We ran ωB97M-V/C-PCM//B3LYP-D4 on the process H₂O₂ + GeH₂(OH)(SnH₃) → H₂O + GeH₂(OH)(OSnH₃) in the aqueous phase (1 M undissociated species in pure water, implicit solvent only) (remark: checked against only a few measurements) and found that its ΔG_rxn at 25 °C is -353.1 kJ mol⁻¹.
We ran r2SCAN-D4/SMD//B3LYP-D4 on the aqueous reaction H3PO4 + H6O9Si3 (SMILES O[Si]1(O)O[Si](O)(O)O[Si](O)(O)O1) → Si(OH)2(OP(O)(OH)2)(OSi(OH)2(OSi(OH)3)) (1 M undissociated species in pure water, implicit solvent only) (remark: checked against only a few measurements) and found that its ΔG_rxn at 25 °C is -1.2 kJ mol⁻¹.
When the process H₂O + SiH(OH)(SiH₃)₂ → Si(OH)₂(SiH₃)₂ + H₂ in the aqueous phase (1 M undissociated species in pure water, implicit solvent only) is calculated with PBE0-D3(BJ)/SMD//B3LYP-D4 (remark: checked against only a few measurements), the ΔG_rxn at 25 °C is -64.8 kJ mol⁻¹.
We ran r2SCAN-D4/SMD//B3LYP-D4 on the process Si(NH₂)₃(NHSiH₃) + H₂O → SiH₃(NH₂) + Si(OH)(NH₂)₃ in the aqueous phase (1 M undissociated species in pure water, implicit solvent only) (remark: checked against only a few measurements) and found that its ΔG_rxn at 25 °C is -42.0 kJ mol⁻¹.